First-principles data

| Formula | Space group | Case | Functional | Remark | Result |
|---|---|---|---|---|---|
| LaFeSnN | P4/nmm, no. 129 | - | DFT-PBEsol | - | magnetization M 0.5 μB per atom |
| LaPd2O4 | I41/a, no. 88 | neutral O self-interstitial (O_i), 28-atom supercell, referenced to the pure elements | DFT-HSE06 | doubtful: it includes the strain energy of another functional's geometry | formation energy 1.8 eV |
| Al4Te3SSe2 | Cm, no. 8 | - | DFT-PBEsol | - | volume 31 A^3/atom |
| Sc3BC3 | P4/mmm, no. 123 | (110) surface, 11.7 Å thick layer | DFT-PBEsol | - | density of states within about 0.2 eV of the Fermi energy 0.288 states/eV per atom |
| HgSbTeI | Cm, no. 8 | (010) surface, 10.6 Å thick layer | DFT-r2SCAN | - | E_vac − E_VBM 5.1 eV |
| InSiS3 | - | neutral Si antisite on the In site (SiIn) in a sheet, 30-atom simulation cell | HSE12 | doubtful | electron affinity 4.4 eV |
| Nb3In | P4/mmm | - | DFT-HSE06 | - | density of states within about 0.4 eV of the Fermi energy 0.462 states/eV per atom |
| In2PSb | Pm | Al substituting for In (site 4 of 6), 1 in 12 | DFT-PBEsol | - | substitution energy E_sub -0.4 eV |